Simulation summary

1. hydroxylated (101) face of α-cristobalite SiO2 with 4.9 OH nm⁻² present as single silanols, band of the symmetric C-H stretch of CH2 bonded to two C (one mode per cell) at the reacting site before the step O-Ru(EtCp)* + N2H4 → O-Ru(NHNH2)* + EtCpH (earlier: Ru(EtCp)(dmpd) binds at O-H and loses dmpd as Hdmpd; dmpd = 2,4-dimethylpentadienyl), in-plane cell area of 1.6 nm²: r2SCAN+rVV10 (remark: not checked against measurements) infrared intensity per cell for polarization perpendicular to the surface 0.7 km/mol